Calculated properties

Compound; Case; Method; Remark; net GPC (Pt, 200 °C) [atoms/nm²]; net GPC (Si, 200 °C) [atoms/nm²]
thermally activated ALD of PtSi using PtCl2(CO)2/SiH4/H2 cycles on PtSi(011) terminated by silicon (cell edges b < a < c); doses: 10 Pa for 2 s then 100 Pa for 10 s then 100 Pa for 10 s, with 5 s purges; a mean-field microkinetic model on optB88-vdW//rev-vdW-DF2 (worse than guessing on published processes); "this model missed its lab check; growth from the precursor alone may be false; the model has no sink for the precursor's carbon, so any that stays limits growth; some by-products' volatility is assumed; saturation is unsure, as dense layers rebuild the surface; no growth of PtSi, with solid SiC favoured; that may be false, as this functional puts deposition too far uphill; not yet steady"; 0.11; 0.11